pyrophanite (TiMnO₃), (0001) plane strained biaxially by -4.5% | LDA | largest local spin magnetic moment μ_spin: 3.901 Bohr magnetons [experiment: unstrained TiMnO3 (I, R-3): ordered moment = 4.55 μB (for Mn, neutron diffraction)]
CrBi₂MgO₆ (space group R3) | r²SCAN | largest local spin magnetic moment μ_spin: 2.540 Bohr magnetons